At the r2SCAN+rVV10 shifted to the HSE06 gap level, NaH4I (space group Immm) shows a photon energy hν at the 1 per micron onset of direct absorption of 5.79 eV, a calculated absorption edge offset above E_g of 0.21 eV, a photon energy hν at the 10 per micron onset of direct absorption of 5.94 eV, a linear absorption coefficient (direct transitions, 589 nm) of 0.00 per μm and a photovoltaic efficiency limit of a 0.5 μm film from direct optical transitions of 0.0 %.

At the DFT-r2SCAN level, Zr₅NiPb₃ (space group P6₃/mcm) shows a DOS at E_F of 0.84 per eV per atom.

At the DFT-r2SCAN level, Fe7Ga12 (space group P-1) shows a saturation magnetization of 0.66 T and a P(E_F) of -41 %.

According to r2SCAN + spin-orbit coupling, Ca₃PbF₂ (space group Cmcm) has a r2SCAN+SOC band gap of 0.96 eV.

At the DFT-r2SCAN level, Ta₃Nb₂Al (space group Cmmm) shows a 5d-projected electron count per Ta site in the occupied bands of 3.9, an occupied Ta 5d band centre relative to E_F of -1.88 eV, a 4d-projected electron count per Nb site in the occupied bands of 4.4, an occupied Nb 4d band centre relative to E_F of -1.78 eV, a 3p-projected electron count per Al site in the occupied bands of 2.4 and an occupied Al 3p band centre relative to E_F of -2.80 eV.

At the DFT-r2SCAN level, La₃Pt₄Ga₇ (space group C2/m) shows a 4s-projected electron count per Ga site in the occupied bands of 1.1, an occupied Ga 4s band centre relative to E_F of -6.42 eV, a 4p-projected electron count per Ga site in the occupied bands of 2.0 and an occupied Ga 4p band centre relative to E_F of -3.23 eV.

At the DFT-r2SCAN level, Sr₂AgCuF₈ (space group P1̄) shows an effective density of states in the valence band at room temperature of 7.8e+20 cm⁻³, an energy separation to the next valence band of the same spin of 0.04 eV and an energy offset to the valence-band maximum of the other spin channel of 0.11 eV.

At the DFT-r2SCAN level, La₂CuZn₃Al₄ (space group P4̄m2) shows a closest Cu–Al contact distance of 2.51 Å, a closest Zn–Al contact distance of 2.51 Å and a closest La–Zn contact distance of 3.29 Å.

At the r2SCAN+rVV10 level, BaPtTe (space group P6̄m2) shows a D(E_F) with spin-orbit interaction of 0.06 per eV per atom.

According to DFT-r2SCAN, Y₄AuS₃ (space group Cmmm) has a closest Y–S contact distance of 2.79 Å and a closest Y–Au contact distance of 2.84 Å.

At the DFT-r2SCAN level, Pu₂Ni₄GaSi₃ (space group P4̄m2) shows an average atomic basin volume of plutonium from Bader analysis of 19.1 Å^3, an average atomic basin volume of nickel from Bader analysis of 13.9 Å^3, an average atomic basin volume of gallium from Bader analysis of 13.6 Å^3 and an average atomic basin volume of silicon from Bader analysis of 14.7 Å^3.

At the DFT-r2SCAN level, RhIrO₄ (space group Cmmm) shows a bulk resistivity times mean free path along the axis where the product is largest of 18.9 ×10⁻¹⁶ Ω m².

At the DFT-r2SCAN level, Sr₂RuPt₃Ge₄ (space group P4̄m2) shows an incompressibility of 116 GPa.

According to DFT-r2SCAN, Rb₂MoO₂F₄ (space group Ama2) has an electron band mass of 18.00 m_e.

According to r2SCAN+rVV10 shifted to the HSE06 gap, C₁₈H₁₇BrOTi (space group P1̄) has a photon energy hν at the 1 per micron onset of direct absorption of 3.44 eV, a calculated absorption edge offset above E_g of 0.03 eV, a photon energy hν at the 10 per micron onset of direct absorption of 4.52 eV, a linear absorption coefficient (direct transitions, 589 nm) of 0.00 per μm and a photovoltaic efficiency limit of a 0.5 μm film from direct optical transitions of 1.2 %.

At the DFT-r2SCAN level, Ni₃Pt₂ (space group P1̄) shows a d ln μ/d ln V of the magnetic moment μ of 0.70 and a modulus of hydrostatic compression of 219 GPa.

According to DFT-r2SCAN, Mg14ZrNi (space group P-6m2) has a DOS at E_F of 0.37 per eV per atom.

According to r2SCAN shifted to the HSE06 gap, Rb2KPu3O12 (space group R-3m) has a n_⊥c (λ = 589 nm) of 2.44 and an index of refraction along c at a wavelength of 589 nm of 2.09.

According to DFT-r2SCAN, Ca₅Zn₂Ga (space group I4/mcm) has a formation enthalpy of -0.29 eV per atom.

At the DFT-r2SCAN level, Cs₂ScU₃O₁₂ (space group R3̄m) shows an absorption cross section per particle volume (C_abs/V) for a small sphere immersed in water, 400 to 700 nm of 2.0 μm²/μm³ and an absorption cross section per particle volume (C_abs/V) for a small sphere immersed in water, 700 to 1350 nm of 1.4 μm²/μm³.

At the DFT-r2SCAN level, Sc11Fe4Ga9 (space group Cmmm) shows a magnetic moment of 0.00 μ_B/atom.

At the r2SCAN+rVV10 shifted to the HSE06 gap level, FrBiCl₁₄ (space group P1) shows a refractive index at 589 nm at 43° to the c axis of 1.70, a principal refractive index at 589 nm (32° from a) of 2.04 and a refractive index at 589 nm for light polarized at 23° to b of 2.14.

At the r2SCAN+U level, FeBO₃ (space group Pnma) shows an elastic stiffness constant C44 of 136 GPa, an elastic stiffness constant C55 of 89.7 GPa and an elastic stiffness constant C66 of 76.8 GPa.

At the r2SCAN+U level, cubic perovskite PbMnO₃ shows a Pb 6s projected DOS at the Fermi level (states/eV per Pb atom) of 0.29, a Pb 6p projected DOS at the Fermi level (states/eV per Pb atom) of 0.017, a Mn 3d projected DOS at the Fermi level (states/eV per Mn atom) of 0.37 and an O 2p projected DOS at the Fermi level (states/eV per O atom) of 0.31.

According to DFT-r2SCAN, Ti₂CoAg (space group P4/mmm) has a magnetic moment of 0.51 μ_B/atom.

At the r2SCAN+U level, Sr₂Mn₂O₅ (space group Cmmm) shows a magnetic moment of 0.00 μ_B/atom.

According to r2SCAN+U+rVV10, AgMnF₄·4H₂O (space group P2₁/m) has an average atomic basin volume of silver from Bader analysis of 20.1 Å^3, an average atomic basin volume of manganese from Bader analysis of 7.6 Å^3, an average atomic basin volume of oxygen from Bader analysis of 16.4 Å^3, an average atomic basin volume of hydrogen from Bader analysis of 1.5 Å^3 and an average atomic basin volume of fluorine from Bader analysis of 14.9 Å^3.

According to DFT-r2SCAN, Sr₆TaO₈ (space group Fm3̄m) has an EFG tensor eigenvalue V_zz for Sr of 7.86 ×10²¹ V/m², an electric field gradient asymmetry η at the strontium nucleus of 0.38, a modulus of the strontium nuclear quadrupole coupling e²Qq/h of 58.0 MHz, a highest Sr NQR frequency of 9.55 MHz and an EFG tensor eigenvalue V_zz for Ta of 0.00 ×10²¹ V/m².

According to r2SCAN+rVV10, LaRhBi₂ (space group I4/mmm) has an unscreened Drude ħω_p of 3.61 eV, a lowest principal unscreened plasma frequency of 2.45 eV, a lowest bulk plasmon energy of 13.18 eV, a plasmonic quality factor −ε_1/ε_2 at 633 nm of 0.22, an α_s (opaque sample) of 41 % and a visible light transmission (VLT) through a 10 nm film of 33 %.

At the DFT-r2SCAN level, Sc5HfAg4 (space group P4/mmm) shows an imaginary dielectric function ε_2 (interband only) at 0.5 eV of 66, an imaginary dielectric function ε_2 (interband only) at 0.75 eV of 52, an imaginary dielectric function ε_2 (interband only) at 1 eV of 25, an imaginary dielectric function ε_2 (interband only) at 1.25 eV of 16, an imaginary dielectric function ε_2 (interband only) at 1.5 eV of 11 and an imaginary dielectric function ε_2 (interband only) at 2 eV of 8.4.

At the DFT-r2SCAN level, Mg₂TiZn₆ (space group P6/mmm) shows a DOS at E_F of 0.32 per eV per atom.

According to DFT-r2SCAN, NiRhZnIn (space group Pmmm) has a L* of 79, a CIE 1976 a* coordinate of -3, a b* coordinate in CIELAB colour space of 10 and a colour coordinate C* (CIELAB) of 10.